Relaxed structures from a DFT study of N on S's site next to Nb on W's site in WS2 (P63/mmc); 2H polytype, at the measured lattice

They can include metastable forms, forms that only their symmetry keeps from distorting, and reference structures, such as a clean host or a free molecule. Many lattices were held, and may come from another functional. Learned potentials proposed many of the starting structures, and made any amorphous part.

A supercell with the defect (1 N, 1 Nb, 79 S and 39 W atoms), relaxed in r2SCAN:
120
Lattice="6.306 -10.9223 0 3.153 0 12.323 -11.0355 -8.1917 0" pbc="T T T"
S -3.156 -18.203 1.507
S -4.731 -15.473 1.51
S -1.579 -15.471 1.513
S -6.307 -12.743 1.511
S -3.155 -12.742 1.515
S -0.003 -12.741 1.513
S 3.153 -12.741 1.507
S -7.886 -10.01 1.507
S -4.731 -10.012 1.513
S -1.58 -10.013 1.514
S 1.574 -10.012 1.51
S 4.726 -10.014 1.505
S -6.307 -7.28 1.511
S -3.156 -7.282 1.513
S -0.002 -7.282 1.511
S 3.15 -7.283 1.509
S -1.581 -4.55 1.507
S 1.573 -4.552 1.506
S -4.732 -4.549 1.512
S -0.008 -1.817 1.504
W -4.733 -17.294 3.073
W -1.579 -17.294 3.075
W -6.308 -14.564 3.076
W -3.156 -14.564 3.079
W -0.001 -14.562 3.078
W -7.885 -11.833 3.072
W -4.732 -11.833 3.079
W -1.578 -11.832 3.081
W 1.576 -11.833 3.075
W 4.726 -11.831 3.075
W -9.463 -9.102 3.073
W -6.308 -9.102 3.075
W -3.155 -9.102 3.08
W -0.002 -9.103 3.077
W 3.152 -9.103 3.075
W -4.731 -6.37 3.078
W -1.579 -6.371 3.075
W 1.575 -6.372 3.075
W -3.155 -3.639 3.075
W -0.003 -3.641 3.07
S -3.157 -18.203 4.639
S -4.733 -15.476 4.644
S -1.579 -15.475 4.645
S -6.311 -12.744 4.642
S -3.157 -12.744 4.647
S 0 -12.743 4.646
S 3.152 -12.742 4.643
S -7.884 -10.014 4.636
S -4.735 -10.012 4.645
S -1.579 -10.012 4.647
S 1.575 -10.013 4.643
S 4.728 -10.012 4.642
S -6.31 -7.282 4.644
S -3.155 -7.281 4.645
S -0.002 -7.281 4.642
S 3.151 -7.283 4.642
S -4.73 -4.55 4.644
S -1.577 -4.55 4.64
S 1.573 -4.55 4.639
S -0.005 -1.823 4.636
S 1.589 -0.954 7.509
S -1.528 -17.276 7.695
S -3.142 -14.575 7.712
S 0.025 -14.557 7.705
S 3.176 -14.56 7.698
S -4.723 -11.837 7.704
S -1.57 -11.842 7.703
S 1.593 -11.836 7.7
S 4.752 -11.833 7.696
S -6.304 -9.102 7.7
S -3.151 -9.108 7.702
S -0.002 -9.114 7.694
S 3.143 -9.106 7.691
S 6.284 -9.088 7.693
S -4.696 -6.365 7.695
S -1.562 -6.38 7.692
S 1.58 -6.389 7.682
S 4.729 -6.374 7.702
S 0.008 -3.659 7.681
S 3.165 -3.658 7.683
Nb 7.894 -10.1 9.245
W 1.585 -4.568 9.244
W 0.095 -1.807 9.214
W 3.082 -1.808 9.216
W -1.547 -15.472 9.269
W 1.606 -15.469 9.265
W -3.149 -12.751 9.268
W 0.017 -12.741 9.267
W 3.185 -12.737 9.259
W -4.739 -10.009 9.263
W -1.574 -10.019 9.265
W 1.577 -10.016 9.261
W 4.721 -10.008 9.259
W -6.272 -7.273 9.261
W -3.134 -7.284 9.263
W 0.009 -7.291 9.257
W 3.148 -7.289 9.259
W 6.3 -7.286 9.268
W -1.555 -4.558 9.255
W 4.727 -4.554 9.26
N 1.588 -0.955 10.231
S -1.539 -17.304 10.825
S -3.143 -14.577 10.825
S 0.03 -14.558 10.83
S 3.188 -14.558 10.823
S -4.733 -11.834 10.825
S -1.569 -11.838 10.83
S 1.602 -11.833 10.826
S 4.802 -11.836 10.801
S -6.354 -9.105 10.803
S -3.154 -9.106 10.826
S 0.001 -9.108 10.827
S 3.145 -9.105 10.826
S 6.293 -9.116 10.824
S -4.696 -6.368 10.829
S -1.554 -6.374 10.826
S 1.579 -6.377 10.823
S 4.721 -6.372 10.824
S 0.035 -3.621 10.802
S 3.136 -3.62 10.804
